Q: What does DFT-HSE06 give for substitutional N on a threefold-coordinated C site with three Si neighbors near the 4H-SiC/SiO<sub>2</sub> interface (polar faces) (at a depth of 1.0 Å in 4H-SiC, measured from interface 2 between its C face (000-1) and SiO<sub>2</sub>) (remark: one site in one model; shallow levels aren't counted)?
A: The equilibrium defect charge for any Fermi-level position in the band gap of 4H-SiC is 0.00 e.